Formula	Space group	System	Functional	Result
Ag₂ZnGeTe₄	I4̄2m, tetragonal	-	MACE-MPA-0 (machine-learned potential)	cell volume per atom 31.7 Å³/atom
Bi₂In₂S₅O	P1, triclinic	-1.5% biaxial strain parallel to (010)	r²SCAN	lowest optical phonon frequency at Γ (imaginary shown as negative) 41.87 cm⁻¹; average electronic part of the relative permittivity 8.932; isotropically averaged refractive index n(λ → ∞) 2.989
Ba₂CuO₃ (barium copper oxide)	Immm, orthorhombic	-0.75% biaxial strain parallel to (001)	MACE-MPA-0 (machine-learned potential)	lowest optical phonon frequency at Γ (imaginary shown as negative) 86.15 cm⁻¹
intermetallic Hf₂NiAu	P4mm, tetragonal	-	SevenNet-0 (machine-learned potential)	c44 17.85 GPa; isotropic Poisson ratio (VRH) 0.435; isotropic aggregate V_P 3.758 km s⁻¹; transverse elastic wave velocity in the polycrystal 1.274 km s⁻¹; Θ_D (elastic) 164.6 K
intermetallic Pd₂Cu	I4/mmm, tetragonal	in the unit cell of Au₂Cu	r²SCAN	bulk resistivity at room temperature 10.3 micro-ohm cm
Zn₅S₄Se	Imm2, orthorhombic	-	r²SCAN	a 3.849 Å; lattice parameter b 19.26 Å; c-axis lattice parameter 5.441 Å; mass per unit volume 4.399 g cm⁻³; average nearest-neighbor distance ⟨d_NN⟩ 2.343 Å
ScY₂P (scandium yttrium phosphide)	R3̄m, rhombohedral	-	optB88-vdW	cell volume per atom 27.1 Å³/atom
KIrS₂ (potassium iridium sulfide)	R3m, rhombohedral	+1.5% uniaxial strain parallel to [0001]	GW (G0W0@HSE06)	theoretical minimum direct energy gap 2.582 eV